We ran PBEsol on an YCuSTe(010) slab [No. 14] (slab thickness = 3.7 Å) and found that its valence band maximum below the vacuum level is 4.40 eV. We ran PBEsol on a SrPb2Te3(11-20) slab [No. 164] (slab thickness = 6.9 Å) and found that its valence band maximum below the vacuum level is 4.17 eV. When a PbSn2S2Se(110) slab [No. 36] (slab thickness = 11.3 Å) is calculated with HISS (remark: doubtful: the cell's symmetry or starting geometry may have kept it from a lower structure), the valence band maximum below the vacuum level is 5.28 eV. When the (100) surface of MgCd2SSe2 [Imm2] (12.6 Å film) is calculated with PBEsol, the valence band maximum below the vacuum level is 5.98 eV. When a LiYS2(100) slab [No. 141] (slab thickness = 10.8 Å) is calculated with WC, the valence band maximum below the vacuum level is 5.23 eV. We ran LDA on an ordered Ga0.25Al0.75P0.75As0.25(11-20) slab [No. 156] (slab thickness = 3.9 Å) and found that its valence band maximum below the vacuum level is 5.98 eV. We ran r2SCAN+rVV10 on the (010) facet of Co2V2O7 (cobalt(II) pyrovanadate) [No. 12] (slab thickness = 12.7 Å) and found that its valence band maximum below the vacuum level is 5.77 eV. We ran BEEF-vdW on a sheet of VPtSe4 [C2/m] (2 layers) and found that its valence band maximum below the vacuum level is 5.23 eV. We ran r2SCAN+rVV10 on the (100) surface of In2GaP2Sb [I-4m2] (4.2 Å film) and found that its valence band maximum below the vacuum level is 4.69 eV. When the point defect Po(Te) in a sheet of Ti2TeSe6 (1 in every 5 substituted) is calculated with r2SCAN+D3(BJ), the valence band maximum below the vacuum level is 5.64 eV. When an ordered Cs0.5K0.5CdSb(11-20) slab [No. 164] (slab thickness = 7.2 Å) is calculated with r2SCAN, the valence band maximum below the vacuum level is 3.83 eV. When the (010) surface of Al2BAs3 [Imm2] (5.7 Å film) is calculated with LDA, the valence band maximum below the vacuum level is 4.70 eV. We ran r2SCAN on the (001) facet of LaTiO3 (lanthanum titanium trioxide) [No. 12] (slab thickness = 11.7 Å) and found that its valence band maximum below the vacuum level is 2.68 eV. We ran r2SCAN+SOC on a LaPdP(11-20) slab [No. 194] (slab thickness = 8.5 Å) and found that its valence band maximum below the vacuum level is 3.26 eV. When a Gd2S3-type yttrium sesquioxide(001) slab (slab thickness = 12.8 Å) is calculated with HSE06, the valence band maximum below the vacuum level is 5.08 eV. When a SrCa2Te3(001) slab [No. 71] (slab thickness = 20.4 Å) is calculated with LDA, the valence band maximum below the vacuum level is 4.54 eV.